Simulation summary

| crystal | symmetry | system | functional | remark | result |
|---|---|---|---|---|---|
| intermetallic NaAu5Zn | #119 | lattice parameters set to SrAu5Zn values | DFT (r2SCAN) | doubtful: the k-mesh, or the interpolation on it, may be too coarse | density of states within about 0.2 eV of the Fermi level 0.242 states/eV per atom |
| intermetallic Ni4AgGa | #65 | - | DFT (r2SCAN) | - | density of states within about 0.2 eV of the Fermi level 1.196 states/eV per atom |
| tin antimonide (SnSb3) | #166 | uniaxial [11-20] strain of +2%, laterally clamped | TASK | - | density of states within about 0.2 eV of the Fermi level 0.261 states/eV per atom |
| intermetallic Co3CuNi4 | #8 | (001)-plane biaxial strain: +3% | DFT (PBEsol) | - | density of states within about 0.2 eV of the Fermi level 1.194 states/eV per atom; spin polarisation near the Fermi level -72.25 %; largest spin moment on one atom 1.761 μB; energy relative to the unstrained cell 24.51 meV/atom; mean in-plane stress, positive in tension 11.68 GPa |
| intermetallic Cu2NiSn | #123 | [110] axis strained uniaxially by -4.5% | hybrid DFT (HSE06) | - | density of states within about 0.2 eV of the Fermi level 0.284 states/eV per atom; mean Fermi velocity 10.18 10⁵ m/s; energy relative to the unstrained cell 19.85 meV/atom; uniaxial stress, positive in tension -10.94 GPa |
| chromium molybdenum oxide (CrMoO6) | #123 | pressure: 7.5 GPa | WC | - | density of states within about 0.2 eV of the Fermi level 0.459 states/eV per atom |
| silver indium antimonide (AgIn2Sb) | #123 | - | DFT (PBEsol) | - | density of states within about 0.2 eV of the Fermi level 0.420 states/eV per atom; mean Fermi velocity 10.76 10⁵ m/s |
| intermetallic RuNiCoGa | #216 | - | r2SCAN+rVV10 | - | density of states within about 0.2 eV of the Fermi level 0.643 states/eV per atom; mean Fermi velocity 2.814 10⁵ m/s; spin polarisation near the Fermi level -48.14 %; largest spin moment on one atom 1.625 μB |